{"formula": "3C-SiC", "case": "Mg-on-Si substitution (Mg_Si), energetically preferred configuration in each charge state", "xc": "DFT-HSE06", "remark": "not checked against measurements", "relaxation volume (charge -1, Fermi level at the valence band top) [Å³]": 7.8, "relaxation volume (charge -1, Fermi level at the conduction band bottom) [Å³]": 8.2, "slope of the formation energy with tensile biaxial strain in the (001) plane (charge -1, Fermi level at the valence band top) [meV/%]": -150, "slope of the formation energy with tensile strain under uniaxial stress along [110] (charge -1, Fermi level at the valence band top, minimum over orientations) [meV/%]": -99, "slope of the formation energy with tensile strain under uniaxial stress along [110] (charge -1, Fermi level at the valence band top, maximum over orientations) [meV/%]": -59}
{"formula": "pristine NiAl(110)", "case": "Si atom (bonded to 2 Cl, and to 2 Ni of the surface) of intact adsorbed SiH2Cl2, coverage = 1.08/nm2", "xc": "PBEsol ΔSCF on r2SCAN+rVV10 geometries", "remark": "not checked against measurements; partly dissociated, with a bond stretched by over 18%", "core-level Si 2p3/2 binding-energy shift (relative to Si bonded to 2 H and 2 Cl in gaseous SiH2Cl2, after adding the adsorbate-free surface's work function) [eV]": -2.52}
{"formula": "surface reaction CH3C(CH2)CH3_ads → CH3C(CH2)CH2_ads + H_ads on RhAl(110), Al/Rh termination", "xc": "optB88-vdW//rev-vdW-DF2", "remark": "not checked against measurements", "reaction energy (each species adsorbed separately) [eV]": -0.03}
{"formula": "clean Ru(0001)", "case": "C atom (in CH3O2S; bonded to 3 H and S) of reacted MeSO3H (split into CH3O2S (on Ru) and OH (on Ru)), coverage = 0.99/nm2", "xc": "RPBE ΔSCF on r2SCAN+rVV10 geometries", "remark": "not checked against measurements; other products may be lower", "core-level C 1s binding-energy shift (relative to C bonded to 3 H and S in gaseous MeSO3H, after adding the adsorbate-free surface's work function) [eV]": -1.95}
{"formula": "cubic Al", "sg": "Fm-3m, cubic", "case": "stretched along [100] with all other stress components relaxed to a constant 4 GPa hydrostatic pressure, stress and strain in excess of their hydrostatic values", "xc": "DFT-r2SCAN", "stiffness of the softest long-wavelength acoustic wave (at 17.5% tensile strain) [GPa]": 11.1}
{"formula": "the gas-phase dissociation Rh(CO)(NO) → Rh(NO) + CO", "xc": "CCSD(T)//ωB97X-D3(BJ)", "remark": "not checked against measurements; some of this molecule's thresholds have a large triples correction", "bond dissociation energy at 0 K [eV]": 1.86}
{"formula": "P6_3mc GaN", "case": "(0001) epitaxial film, biaxial strain of +3%, spatially uniform P reversal passing through hexagonal BN-like layers", "xc": "DFT-PBEsol", "remark": "not checked against measurements", "switching barrier [meV per formula unit]": 421.0}
{"formula": "polar orthorhombic Hf0.5Zr0.5O2 with Ce substituting for 9.38% of the cations", "case": "stress-free, single Zr15Hf14Ce3O64 special quasirandom structure, collective polarization reversal through the Pbcm intermediate with oxygen crossing the cation planes", "xc": "DFT (LDA)", "remark": "the same calculation in r2SCAN+rVV10 missed its lab check; real films switch at far lower fields", "intrinsic coercive field from the path's steepest slope (forward) [MV/cm]": 15.6, "intrinsic coercive field from the path's steepest slope (backward) [MV/cm]": 15.5}
{"formula": "a-HfO2 with a surface OH coverage of 6.7 per nm²", "case": "reaction [C4H9S]* + Hf(MeCp)2Me2 → Me* + [C4H9S]Hf(MeCp)2Me (Hf(MeCp)2Me2 = dimethylbis(methylcyclopentadienyl)hafnium) at a full inhibitor layer of butanethiol (bound by BuSH + OH* → C4H9S* + H2O; 3.3 per nm²), supercell area 1.19 nm², p_gas = 10 Pa", "xc": "transition-state theory on HSE06-D3(BJ)//r2SCAN+rVV10", "remark": "not checked against measurements; an unconfirmed saddle; in the adsorbed product the ligand only bridges to the surface; one patch of a glass that a learned potential made; the separated products may be too high; with estimated vibrations", "log10 of the net rate per site in s⁻¹, ignoring competing reactions (150 °C)": -11.8, "log10 of the net rate per site in s⁻¹, ignoring competing reactions (250 °C)": -10.3, "log10 of the net rate per site in s⁻¹, ignoring competing reactions (350 °C)": -9.2}
{"formula": "SiBrCl2 on the Mo/Si-terminated (110) surface of tetragonal MoSi2", "xc": "rev-vdW-DF2", "net Bader charge on the adsorbate [e]": -0.63, "work function change on adsorption (one adsorbate per 1.25 nm²) [eV]": 0.49, "highest harmonic wavenumber of the adsorbate [cm-1]": 511}
{"formula": "tetragonal PdCd", "sg": "P4/mmm, tetragonal", "case": "orientation-averaged, single crystal, diffuse surface scattering (p = 0)", "xc": "r2SCAN with spin–orbit coupling + a Boltzmann size-effect model", "remark": "not checked against measurements; its bulk resistivity comes from a calculation that missed its lab check", "square-wire resistivity at 295 K (5 nm wide) [μΩ cm]": 28.8, "square-wire resistivity at 295 K (10 nm wide) [μΩ cm]": 16.3, "square-wire resistivity at 295 K (20 nm wide) [μΩ cm]": 9.98, "square-wire resistivity at 295 K (50 nm wide) [μΩ cm]": 6.09}
{"formula": "WC", "sg": "P-6m2", "case": "free-standing 0.44 nm thick (11-20) film, 3 atomic layers, 300 K, current along [0001]", "xc": "PBEsol on rescaled r2SCAN geometries", "remark": "not checked against measurements; functionals differ widely on its moments", "ballistic conductance per width (Fermi level shifted by -0.2 eV) [G₀/nm]": 6.28, "ballistic conductance per width (Fermi level shifted by -0.1 eV) [G₀/nm]": 7.14, "ballistic conductance per width (Fermi level shifted by +0.1 eV) [G₀/nm]": 5.92, "ballistic conductance per width (Fermi level shifted by +0.2 eV) [G₀/nm]": 6.31}
{"formula": "the reaction Al(N(CH3)2)(Cp)* → Al(Cp)* + N(CH3)2* on Al/Co-terminated CoAl(110)", "xc": "r2SCAN+rVV10//rev-vdW-DF2", "remark": "this method puts whole depositions too far uphill; the slab's lower magnetic state isn't used", "reaction energy (each species adsorbed separately) [eV]": 0.40}
{"formula": "layered hexagonal (held flat) ZnO with uncompensated vacancies on 4.17% of the O sites", "case": "stress-free, Zn48O46 cell", "xc": "DFT-PBEsol", "remark": "not checked against measurements", "energy relative to the wurtzite phase [meV per formula unit]": 128.9}
{"formula": "amorphous In-Ga oxide (In:Ga = 1:1)", "case": "In atom (bonded to 5 O at 2.06 to 2.22 Å), defect-free, quenched sample 1", "xc": "r2SCAN with semicore states", "remark": "such values missed their lab check, which had only other elements; a learned potential made the glass", "quadrupole coupling C_Q of ¹¹⁵In [MHz]": 87}
{"formula": "wurtzite-type AlN with calcium substituted on 8.33% and zirconium on 8.33% of the cation sites", "case": "(0001) growth plane, 0% biaxial strain, disorder represented by a single quasi-random Al40Ca4Zr4N48 supercell", "xc": "DFT (LDA)", "remark": "not checked against measurements", "lattice constant a [Å]": 3.189, "lattice constant c [Å]": 5.003}
{"formula": "InGaZnO4 quenched into the amorphous state at 270 K ps⁻¹", "case": "O atom (bonded to 2 In and 1 Ga; 3.66 Å from the defect) at an O vacancy (charge 0; the missing O was bonded to 2 In and 1 Ga; nearest metals In at 1.7 Å, In at 1.8 Å, Ga at 2.4 Å, Ga at 3.5 Å and In at 3.7 Å)", "xc": "LAK on r2SCAN geometries", "remark": "such values missed their lab check; a learned potential made the glass; includes a lasting rearrangement of the glass", "quadrupole coupling C_Q of ¹⁷O [MHz]": 4.78}
{"formula": "tetragonal perovskite BaTiO3", "case": "Cr-on-Ti substitution (Cr_Ti), under the most favourable growth conditions for the dopant, Δμ_Cr = -2.79 eV and Δμ_Ti = -6.35 eV relative to the elemental phases", "xc": "r2SCAN with HSE06 band edges", "remark": "the perfect host is probably unstable at 0 K; not checked against measurements", "formation energy with Fermi level at valence band top (charge +2) [eV]": -2.15, "formation energy with Fermi level at valence band top (charge +1) [eV]": -0.95, "formation energy with Fermi level at valence band top (charge 0) [eV]": 0.54, "formation energy with Fermi level at valence band top (charge -1) [eV]": 2.10}
{"formula": "α-Al2O3", "sg": "R-3c", "case": "vacancy of Al, charge +2, spin 3/2, about C1 symmetry, nucleus: O with 3 Al at 1.87 to 1.93 Å, with the most spin, mean of 2 alike", "xc": "DFT-HSE06", "remark": "a lower, rearranged state exists; the state is in doubt", "principal ¹⁷O hyperfine value (smallest in size) [MHz]": 23.9, "principal ¹⁷O hyperfine value (middle in size) [MHz]": 24.3, "principal ¹⁷O hyperfine value (largest in size) [MHz]": -98.7, "core-polarization part of the isotropic ¹⁷O hyperfine coupling [MHz]": 34.4}
{"formula": "β-Si3N4(0001) with 6.0 NH2 and 6.0 NH per nm²", "case": "band of the antisymmetric deformation of CH3 bonded to N (8 modes per cell) at the reacting site after the step N-H* + HfCp(NMe2)3 → N-Hf(C5H5)(NMe2)2* + HNMe2, 1.5 nm² cell", "xc": "rev-vdW-DF2", "remark": "such values missed their lab check in r2SCAN+rVV10; the product may have lower forms", "harmonic wavenumber (intensity-weighted mean) [cm-1]": 1439}
{"formula": "process e⁻ + Ge(SiH3)2 → Ge(SiH3) + SiH3⁻ (dissociative attachment, gas phase)", "xc": "ωB97M-V//ωB97X-D3(BJ)", "remark": "not checked against measurements", "thermochemical threshold energy at 0 K [eV]": 1.05}
{"formula": "the product complex of the gas-phase ligand exchange AlF3 + SiH2Cl2 → AlClF2 + SiH2ClF", "case": "singlet", "xc": "r2SCAN-D4//ωB97X-D3(BJ)", "remark": "not checked against measurements", "enthalpy at 298 K relative to the separated reactants [kJ/mol]": -93.2}
{"formula": "the aqueous cleavage of the Si-B bond of Si(OH)3-BH3⁻ (a cluster model of boron-doped silicon) by OH⁻", "case": "3 further explicit waters, etchant at 1 mol/L, dissociative path", "xc": "ωB97M-V/C-PCM//B3LYP-D4", "remark": "this method missed its lab check; continuum solvation is poor at so high a charge", "Gibbs energy of the reactant complex relative to the separated reactants (25 °C) [kJ/mol]": 16.5, "Gibbs energy of the first transition state relative to the separated reactants (Si-B breaks and 2 H transfers, 25 °C) [kJ/mol]": 138.4, "Gibbs energy of the intermediate relative to the separated reactants (with the bond broken and nothing in its place, 25 °C) [kJ/mol]": 32.5, "Gibbs energy of the second transition state relative to the separated reactants (Si-O forms, 25 °C) [kJ/mol]": 61.9, "Gibbs energy of the product complex relative to the separated reactants (25 °C) [kJ/mol]": -105.4}
{"formula": "non-crystalline HfOF2", "case": "reaction HfBr3* + F* → Hf vacancy + HfFBr3(g) at a top Hf atom (originally bonded to 6 F), in-plane supercell area: 1.39 nm2", "xc": "ωB97M-V//r2SCAN+rVV10", "remark": "not checked against measurements; a state may be metastable; one site of one small amorphous model", "desorption energy of the etch product [eV]": 2.93}